DFT results

| Crystal | System | Functional | Remark | Result |
|---|---|---|---|---|
| free-standing (011) slab of monoclinic (P21/c) Hf0.5Zr0.5O2 with 8 cation layers | Hf and Zr ordered on alternate planes, each surface having 1 × (2 N in place of 3 O) per 38 Å² | one-shot HSE06 on r²SCAN+rVV10 orbitals and geometries | not checked against measurements; the k-mesh can miss a band edge | ionisation energy (face with the higher vacuum level) 5.95 eV; ionisation energy (face with the lower vacuum level) 5.91 eV; electron affinity (face with the higher vacuum level) 1.30 eV; electron affinity (face with the lower vacuum level) 1.26 eV; theoretical band gap (counting any surface states) 4.65 eV |
| a free-standing (001) film of 6 cation layers cut from α-PbO2-type (Pbcn) TiO2 | indexed on a 4.5 × 5.5 × 4.9 Å cell, 2×1 cell, with 5 H2O taken up on each face per 50 Å² cell | r²SCAN+rVV10 | the same calculation in HSE06 missed its lab check; some molecules are loosely bound and turn easily; sensitive to the arrangement of H; the k-mesh can miss a band edge | ionisation energy (from the bulk band edge, mean of both faces) 6.70 eV |
| free-standing θ-Al2O3(100) slab (C2/m) with 6 cation layers | indexed on a 11.8 × 2.9 × 5.6 Å cell, 2×1 supercell, 1 × (3 O replaced by 2 N) on each face per 33 Å² cell | one-shot HSE06 on r²SCAN+rVV10 orbitals and geometries | this method missed its lab check; the k-mesh can miss a band edge | ionisation energy (from the bulk band edge, mean of both faces) 9.59 eV |
| substrate-free HfO2 film with a thickness of 8 cation layers, cut parallel to the (101) plane of the polar Pca21 crystal | polar axis [001], 1 added O (peroxo) per side per 36 Å² cell | HSE06 on r²SCAN+rVV10 geometries | not checked against measurements; it may have no barrier to the lower form; only metastable; the k-mesh can miss a band edge | ionisation energy (polarization's positive face) 4.67 eV; electron affinity (polarization's positive face) 1.68 eV; theoretical band gap (counting any surface states) 2.99 eV |
| a free-standing (111) film of 6 cation layers cut from monoclinic (P21/c) ZrO2 | bare, doped with 2 N for O and 1 O vacancy per 49 Å² cell, dopants in the middle layers | one-shot HSE06 on r²SCAN+rVV10 orbitals and geometries | not checked against measurements; the k-mesh can miss a band edge | ionisation energy (mean of both faces) 7.51 eV; electron affinity (mean of both faces) 2.99 eV; theoretical band gap (counting any surface states) 4.53 eV |